Computed values

Crystal & Symmetry & Method & Lowest optical vibration at Γ in either order [cm⁻¹] & Spin-phonon shift at Γ [cm⁻¹] \\
\hline
Mo₂O₄Zn & No. 227 & r2SCAN+U & 139 & 110 \\